First-principles data

Crystal & Space group & Method & Mean atomic volume [A^3/atom] \\
\hline
Mo2Ta & #69 & DFT-PBEsol & 16.0 \\